DFT-r2SCAN predicts that missing oxygen atom in an amorphous InGaZnO₄ network quenched at 3 K/ps (average of O sites with first-shell composition In1Zn3) (remark: a learned potential made the glass; not checked against measurements) has an energy relative to the average O site (charge +2) of -0.08 eV.